Computed values

r²SCAN run on a regular O atom near the interface of amorphous HfO2 on amorphous In3GaZn2O8, 3.4 Å into the amorphous HfO2 from interface 2, total charge +1, reaction: O-H → H on another O, sought towards the channel's middle (remark: one path at one site in one model; not checked against measurements) finished: forward activation energy = 0.25 eV
HSE06 on r2SCAN geometries run on amorphous 2:1:1 indium-gallium-zinc oxide, O atom (bonded to 2 In and 1 Ga at 1.90 to 2.14 Å), defect-free, quenched sample 3 (remark: such values missed their lab check; a learned potential made the glass) finished: ¹⁷O quadrupolar coupling constant C_Q = 4.28 MHz